Simulation summary

With transition-state theory on rev-vdW-DF2//r2SCAN+rVV10 (no better than guessing on published processes), we obtain for the initial uptake of dicarbonyl(cyclopentadienyl)cobalt with no inhibitor on bare (100) face of TiN vs. amorphous SiO₂ with 4.1 OH per nm² (under 10 Pa of precursor) (remark: this method missed its lab check on sticking probabilities; first steps on ideal surfaces, not a film's selectivity; one patch of a glass that a learned potential made; the slab has a lower form; this approach missed its lab check on selectivity; uptake on SiO2 may be too low; uptake on TiN(100) may be too high) an orders of magnitude in uptake-rate ratio, TiN(100) over SiO₂, at 150 °C of 18.4 and an orders of magnitude in uptake-rate ratio, TiN(100) over SiO₂, at 250 °C of 15.8. Calculations on diffusion of the Al self-interstitial along the Σ3 (112)[1-10] symmetric tilt grain boundary in CsCl-type IrAl with DFT-PBEsol (remark: not checked against measurements) yield an activation energy for migration along [1-10] of 0.97 eV. Calculations on the gas-phase reaction HfCp(OEt)3 → HfCp(OEt)2 + OEt with PBE0-D3(BJ) yield a R(Hf-O_LG) in the reactant, LG = leaving group of 1.928 Å, a total Wiberg-Mayer bond order to the leaving ligand of 0.97, a relaxed force constant (1/compliance constant) of the scissile bond of 335 N/m, a Σq_Bader over the atoms of the leaving ligand, reactant state of -0.67 e and an electronic dissociation energy to frozen fragments of 497 kJ/mol. With HSE06 (partly with r2SCAN force constants) + T-matrix and Boltzmann transport, we obtain for substitutional Be on the C site in 3C-silicon carbide (#216) (q = +4, Be relaxed off-site to a vacancy–interstitial-like geometry, no electron–phonon scattering, defect density 1e20 cm⁻³) (remark: the same calculation in r2SCAN missed its lab check on dopants that give free carriers; the defect's scattering is probably a little low; may not be converged in the phonon mesh; from a small supercell, whose images affect the defect strongly) a κ_lat at 300 K with boundary scattering (L = 20 nm) of 27.8 W/m-K, a κ_lat at 300 K with boundary scattering (L = 100 nm) of 56.6 W/m-K and a κ_lat at 300 K with boundary scattering (L = 1000 nm) of 99.3 W/m-K. Calculations on the reaction Br* + H* → HBr(g) (recombinative desorption) at the two atoms of one dimer (Ge-Br and Ge-H) on Ge(001)-(2×1) with all other surface sites capped by H (2.56 nm² surface cell) with r2SCAN+rVV10 (remark: the saddle may be that of another motion) yield a transition-state interatomic distance of the Br–H bond made in the reaction of 1.42 Å, a TS bond length of the Ge–H bond that is cleaved of 3.93 Å, a TS bond length of the Ge–Br bond that is cleaved of 2.98 Å and a lower bound on the imaginary frequency of the transition state of 107 cm⁻¹. Calculations on LiNbO3 (R3c) (LiNbO3-type structure, in shear on (0001) along [1-100], other stresses relaxed) with DFT-r2SCAN yield a stored elastic energy under 1.4% shear deformation of 0.4 meV per atom, a stored elastic energy under 3.5% shear deformation of 2.3 meV per atom, a stored elastic energy under 7% shear deformation of 9.2 meV per atom, a stored elastic energy under 10.5% shear deformation of 20.1 meV per atom, a stored elastic energy under 12.2% shear deformation of 26.6 meV per atom and a stored elastic energy under 14% shear deformation of 33.5 meV per atom. With LAK + Boltzmann transport with a constant relaxation time, we obtain for θ-copper dialuminide (#140) (structure optimized with r2SCAN) (remark: the same calculation in r2SCAN missed its lab check on Hall coefficients for a constant mean free path; a component's sign depends on the scattering that is assumed) an ordinary RH (B ∥ a, B → 0, 295 K) of 0.833 ×10⁻¹⁰ m³/C, an ordinary weak-field Hall coefficient at 295 K with the field along the c axis (negative for electron-like carriers) of -0.031 ×10⁻¹⁰ m³/C and a direction-averaged ordinary low-field Hall coefficient RH at 295 K (negative for electrons) of 0.545 ×10⁻¹⁰ m³/C. Calculations on the reaction PH3(g) → PH2* + H* (dissociative adsorption; PH2 goes to the Si rest atom and H to the Si adatom) at an adatom and the nearest rest atom (bare Si and bare Si) on clean (111) surface of silicon in its 2×2 adatom reconstruction (1.54 nm² surface cell) with RPBE//r2SCAN+rVV10 (remark: r2SCAN+rVV10 missed its lab check on barriers; the path was followed in a higher electronic state) yield a relative energy of the transition state (zero = separated reactants) of 0.14 eV and a reverse activation barrier Ea(rev) of 1.57 eV. With ωB97X-D3(BJ), we obtain for gaseous SnF(OH)3⁺ (doublet, cation of: fluorotrihydroxotin) a ZPE correction of 1.135 eV, a lowest harmonic vibrational wavenumber of 113 cm⁻¹ and a highest harmonic frequency of 3812 cm⁻¹. With rev-vdW-DF2, we obtain for the CH₂CHC* → CH₂* + CHC* reaction on silicon-terminated PtSi(011) (axes b < a < c) (remark: this method missed its lab check) a reaction barrier measured from the adsorbed reactant of 1.56 eV. Calculations on rutile-type TiO₂ with 2 substitutional Al on the Ti sublattice and 1 vacancy on the O sublattice per 16-formula-unit cell (lowest arrangement found, (101) film clamped to the lattice of IrO2, space group Cm, the ideal rutile cell's axes) with PBEsol on r2SCAN+rVV10 geometries (remark: not checked against measurements; the rutile cell can't hold a distortion that may lower it; functionals give different space groups; for one orientation of the dopants) yield a mean Z*aa(Al) of 3.96 e, a mean Born effective charge Z*bb of Al of 3.87 e, a mean cc component of the Born effective charge tensor of Al of 3.46 e, a mean Z*aa(Ti) of 5.65 e, a mean Born effective charge Z*bb of Ti of 5.41 e and a mean cc component of the Born effective charge tensor of Ti of 7.11 e. With r2SCAN on r2SCAN+rVV10 geometries, we obtain for a T-phase (P42/nmc) HfO₂ (110) film with 6 layers of metal ions and vacuum on both sides (indices referred to a 3.6 × 3.6 × 5.2 Å cell, in-plane lattice parameters optimized, as-cut areas used, clean surfaces, symmetry-constrained) (remark: not checked against measurements; keeps its phase only while its symmetry is held) a surface formation energy (mean of both faces) of 1.93 J/m^2, an energy measured from that of the bulk P21/c monoclinic structure of 670.5 meV per cation and an absolute vacuum-level difference between the two surfaces of 0.00 eV.